{"compound": "In2GaTe2Se", "space_group": "Immm", "method": "r2SCAN+rVV10", "density of states within about 0.2 eV of the Fermi energy [states/eV per atom]": 0.343}
{"compound": "W3Ti2Si4", "space_group": "C2/m", "method": "r2SCAN", "density of states within about 0.2 eV of the Fermi energy [states/eV per atom]": 0.503}
{"compound": "MnCoPdNi", "space_group": "Pmm2", "system": "+2.25% biaxial strain in the (100) plane, other dimensions held", "method": "PBEsol", "density of states within about 0.2 eV of the Fermi energy [states/eV per atom]": 0.784, "mean Fermi velocity ⟨v_F⟩ [10⁵ m/s]": 2.954, "spin polarisation near the Fermi level [%]": -47.31, "max. atomic spin moment m_s [μB]": 3.342, "strain-induced change in total energy [meV per atom]": 16.50, "average in-plane stress (tensile positive) [GPa]": 9.121}
{"compound": "Ir2ZnGa2", "space_group": "I4/mmm", "method": "AM05", "density of states within about 0.2 eV of the Fermi energy [states/eV per atom]": 0.508}
{"compound": "KBSe2", "space_group": "Cm", "system": "at 5 GPa", "method": "RPBE", "density of states within about 0.2 eV of the Fermi energy [states/eV per atom]": 0.349, "mean Fermi velocity ⟨v_F⟩ [10⁵ m/s]": 3.730}
{"compound": "CuZnO2", "space_group": "P3m1", "method": "r2SCAN+D3(BJ)", "density of states within about 0.2 eV of the Fermi energy [states/eV per atom]": 0.633, "mean Fermi velocity ⟨v_F⟩ [10⁵ m/s]": 2.257}
{"compound": "In2AlN2As", "space_group": "P3m1", "method": "PBE+D4", "density of states within about 0.2 eV of the Fermi energy [states/eV per atom]": 0.225}
{"compound": "NiCuAl2", "space_group": "P2/m", "system": "+1% biaxial strain in (001), no Poisson relaxation", "method": "WC", "density of states within about 0.2 eV of the Fermi energy [states/eV per atom]": 0.369, "mean Fermi velocity ⟨v_F⟩ [10⁵ m/s]": 6.608}